CsFe2As2 in I4/mmm, Si substituting for As, 1 in 10
functional: DFT-PBEsol
lattice parameter a: 3.716 Å
lattice parameter c: 15.16 Å
⟨d_NN⟩ (dopant site, 4-fold coordination): 2.257 Å

SnGeSTe in Cm, #8
functional: DFT-PBE
lowest zone-center optical phonon frequency (negative if imaginary): 63.47 cm⁻¹

9R Li (11-20) surface, 4.6 Å thick
functional: DFT (r2SCAN)
remark: doubtful: it includes the strain energy of another functional's geometry
surface energy γ: 0.5 J m-2

Cu2AlGaS4 in I-4, #82, neutral antisite Cu on the Al sublattice, 32 atoms/cell
functional: DFT (r2SCAN)
remark: doubtful: the moment doesn't fit the electron count, so bands are partly filled on this k-mesh
net magnetic moment of the simulation cell (spin only): 0.592 μ_B
largest on-site spin moment: 0.070 μ_B

galena (PbS) in Fm-3m, neutral S vacancy, 32-atom cell, Pb-rich
functional: DFT-PBEsol
energy of formation: 1.0 eV

C7Si (11-20) surface in P3m1, #156, 5.3 Å thick
functional: DFT-PBEsol
workfunction: 4.5 eV

ordered Mg0.5Zn0.5Se in R3m, #160
functional: GLLB-SC
computed min. direct gap: 2.961 eV

ordered Cd0.5Hg0.5Te (11-20) surface in P3m1, #156, 4.6 Å thick
functional: optB86b-vdW
remark: doubtful: it includes the strain energy of another functional's geometry
surface energy γ: 0.3 J m-2

Mg3SSeTe in P3m1, #156, Al substitutional on Mg (next to 1 S and 3 Se), 1 in every 12 substituted
functional: DFT-PBEsol
remark: doubtful
net magnetic moment of the simulation cell (spin only): 0.216 μ_B
largest on-site spin moment: 0.019 μ_B

ordered Ta0.5Nb0.5N in P-6m2, #187
functional: PET-OMAD-S (machine-learned potential)
elastic constant C44: 184.1 GPa
Poisson's ratio ν_H in the Hill approximation: 0.238
speed of sound (longitudinal, polycrystalline): 6.927 km s⁻¹
speed of sound (shear waves, polycrystal): 4.060 km s⁻¹
θ_D from elastic constants: 609.1 K

Al6P4SbAs (0 1 0) surface in Cm, #8, 6.0 Å thick
functional: DFT-PBEsol
⟨d_NN⟩: 2.378 Å
film thickness measured between the outermost atomic centers: 4.358 Å
closest atom–atom distance: 2.332 Å

Nb4WCN4 in P3m1, #156, S substitutional on C, 1 in every 4 substituted
functional: DFT-PBEsol
near-Fermi-level density of states (DOS, window half-width ≈ 0.4 eV): 0.192 states/eV per atom